LaPd₄Sn₆ intermetallic in I4̄2m, tetragonal by BEEF-vdW → DOS within ~0.4 eV of E_F 0.517 states/eV per atom
lanthanum rhodium cobalt boride (La₂Rh₃Co₂B₄) in Fmmm, orthorhombic, neutral B_Co defect, 33 atoms per supercell by MVS → DOS within ~0.4 eV of E_F 0.383 states/eV per atom
calcium lead antimonide (Ca₂₀PbSb₁₁) in Amm2, orthorhombic by DFT-PBEsol → DOS within ~0.4 eV of E_F 0.326 states/eV per atom
Pu2Pt2In in P4/mbm, Sn substituting for In, 1 in 6 by rVV10 (remark: not the ground state) → DOS within ~0.4 eV of E_F 2.421 states/eV per atom, spin polarisation in the vicinity of the Fermi level 76.27 %, net spin magnetic moment per cell 62.86 μB, maximum spin magnetic moment on a single atom 4.823 μB
Zr₄CuGa intermetallic in P4/mcc, tetragonal by optB88-vdW → DOS within ~0.4 eV of E_F 1.246 states/eV per atom
Sc₄AuZnGa₂ intermetallic in R3̄m, rhombohedral, neutral Vac_Sc defect (next to 3 Au, 4 Ga and 1 Zn), 32 atoms per supercell by optB88-vdW → DOS within ~0.4 eV of E_F 0.711 states/eV per atom
gold indium antimonide (Au₆InSb) in P6̄m2, hexagonal by DFT-r2SCAN (remark: doubtful: it relaxed to a cell whose proportions differ from the given one's by over 8%) → DOS within ~0.4 eV of E_F 0.284 states/eV per atom, c11 78.25 GPa, c12 115.7 GPa, c13 120.8 GPa, c33 173.6 GPa, c44 30.74 GPa
titanium platinum phosphide (TiPt₅P) in P4/mmm, tetragonal, Zr_Ti defect, substituted fraction x = 1/4 by DFT-PBEsol → DOS within ~0.4 eV of E_F 0.567 states/eV per atom
CaSSeY in R3m, rhombohedral by vdW-DF2 → DOS within ~0.4 eV of E_F 0.376 states/eV per atom
TaNbCu₃Al₃ intermetallic in P4mm, tetragonal, Au_Cu defect (next to 2 Al, 6 Cu, 2 Nb and 2 Ta), substituted fraction x = 1/12 by WC → DOS within ~0.4 eV of E_F 0.552 states/eV per atom
GaPt₃Ag₁₂ intermetallic in Im3̄m, cubic by DFT-PBEsol → DOS within ~0.4 eV of E_F 0.277 states/eV per atom, ΔH_mix relative to PtAg₃ (Pm3̄m) and GaAg₃ (Pm3̄m) -15.84 meV/atom
RhCoNiAl₃ intermetallic in P4mm, tetragonal by DFT-r2SCAN → DOS within ~0.4 eV of E_F 0.310 states/eV per atom, spin polarisation in the vicinity of the Fermi level 19.65 %, maximum spin magnetic moment on a single atom 0.780 μB
hafnium zinc nitride (Hf₃Zn₃N) in Fd3̄m, cubic, Sr_Hf defect, substituted fraction x = 1/12 by DFT-HSE06 (remark: doubtful: the average over energy may be far from the value at the Fermi level itself, and can even change the other way) → DOS within ~0.4 eV of E_F 0.458 states/eV per atom
IrRh3Cu3 in P63/m, neutral Cu vacancy, 28-atom cell by DFT-r2SCAN → DOS within ~0.4 eV of E_F 1.025 states/eV per atom
MgTaRh₂ intermetallic in P4/mmm, tetragonal by AM05 → DOS within ~0.4 eV of E_F 0.724 states/eV per atom
indium aluminum telluride (InAlTe₃) in R3m, rhombohedral, Hg_Al defect, substituted fraction x = 1/7 by r²SCAN+rVV10 (remark: doubtful: the result may have an error that comes from the set-up or the analysis) → DOS within ~0.4 eV of E_F 0.374 states/eV per atom